| formula | space group | functional | B0 [GPa] |
|---|---|---|---|
| Th5AsS4 | Immm, no. 71 | DFT (r2SCAN) | 118 |
| V47MgN24 | Cm, no. 8 | DFT (r2SCAN) | 281 |
| Sr3GeO5 | I4cm, no. 108 | DFT (r2SCAN) | 82 |
| spinel Sc2ZnO4 | - | DFT-LDA | 177 |